Computed values

compound & space group & case & method & mass that the first step takes up as CO2 [%] \\
\hline
rhombohedral BaNi4O8 & R-3m & species: CO2, start: crystal & r2SCAN+U & 8.8 \\